Calculated properties

compound & symmetry & system & method & remark & result & experimental value \\
\hline
Sb4S3Se3 & No. 31 & free-standing 2D crystal, 2L & PBE+D3(BJ) & - & CBM effective mass 0.24 m₀ & - \\
Nb4C2PS & No. 187 & biaxially strained by +2.4% in the (0001) plane & RPBE & - & density of states within about 0.4 eV of the Fermi energy 0.394 states/eV per atom & - \\
Bi2Sb4Te9 & No. 12 & free-standing 2D crystal, 1 monolayer & PBEsol+D3 & - & directional harmonic mean hole mass ⟨1/mh*⟩⁻¹ 0.802 m₀ & - \\
Zr2CN(110) surface & No. 123 & film thickness 13.8 Å & r²SCAN & - & specific surface energy 1.60 J/m^2 & - \\
Si5C(100) surface & No. 44 & film thickness 3.5 Å & GGA-PBEsol & - & average distance from each atom to its closest neighbor 1.961 Å; slab thickness between the outermost nuclei 2.693 Å; shortest interatomic contact 1.794 Å & - \\
In & No. 229 & - & PET-MAD-S 1.6 (machine-learned potential) & - & elastic stiffness constant C11 28.28 GPa; elastic stiffness constant C12 37.74 GPa; elastic stiffness constant C44 3.83 GPa & - \\
tetragonal MoSi2(001) surface & - & film thickness 11.7 Å & rVV10 & - & WF 4.57 eV & MoSi2 (I4/mmm): work function 4.5 eV \\
cadmium zinc oxide CdZn3O4 & No. 8 & - & SevenNet-0 (machine-learned potential) & - & enthalpy of formation -1.34 eV atom⁻¹ & - \\
AlSb & F-43m & (110) surface, 13.1 Å film & r²SCAN & - & ionisation energy 5.07 eV & ionisation energy 5.15 eV (single crystal, (110) face, photoelectric threshold) \\
CsRbLiInCl6 & No. 216 & substitutional germanium on the indium site, 1/4 substitution & GGA-PBEsol & - & largest local spin magnetic moment μ_spin 0.271 Bohr magnetons & - \\
Ga2Al2AsP3 & No. 6 & - & GFN1-xTB (tight binding) & - & E_mix (ref. GaAlAs2 and GaAlP2, both Pmc21) -18.87 meV/atom & - \\
platinum tin molybdenum selenide PtSnMoSe6 & No. 146 & - & r²SCAN+rVV10 & doubtful: it includes the strain energy of another functional's geometry & enthalpy of formation -0.38 eV atom⁻¹ & - \\